Simulation summary

r2SCAN meta-GGA run on Cs2AgF4 (Cmce) finished: G = 12 GPa, elastic modulus (E) = 31 GPa
r2SCAN meta-GGA run on HfZrO3S (P21/c) finished: ρ = 7.62 g cm⁻³, signed distance to the hull of all other phases (positive above) = 52 meV atom⁻¹, cohesive energy = 7.17 eV per atom
HSE06 hybrid DFT run on NiPt(CN)6 (Fm-3m) finished: theoretical energy band gap = 6.11 eV
r2SCAN meta-GGA run on MnHg2In4Sn2 (P2/m) finished: compression modulus = 45 GPa
HSE06 hybrid DFT run on BaB6O10 (P2_1) finished: theoretical E_g^dir = 8.81 eV
DFT (PBEsol) run on Pt2Si (Fm-3m) finished: formation energy = -0.74 eV per atom [measured: Pt2Si (I4/mmm): formation enthalpy -213 kJ/mol, or -0.737 eV/atom (298 K)]
DFT (PBEsol) run on Ti2Pt9Sn (P4/mmm) finished: mean atomic volume = 15.2 Å³ per atom
r2SCAN meta-GGA run on Li3Mn3Ge2 (P-4m2) finished: compression modulus = 63 GPa